{"compound": "Li", "space_group": "Fm-3m", "system": "+3.6% biaxial strain in the (110) plane, other dimensions held", "method": "SevenNet-l3i5 (machine-learned potential)", "elastic strain energy [meV/atom]": 4.501, "average in-plane stress (tensile positive) [GPa]": 0.960}